First-principles data

Q: What does BLYP give for the point defect Fe_W in W₂Mo (space group I4/mmm) (1 out of 18)?
A: The density of states within about 0.4 eV of the Fermi level is 0.722 states/eV per atom.

Task: estimate the DFT-LDA result for a 2D sheet of WMoS₂Se₂ (space group Cm) (2-layer slab) (remark: doubtful).
Answer: electron affinity 4.36 eV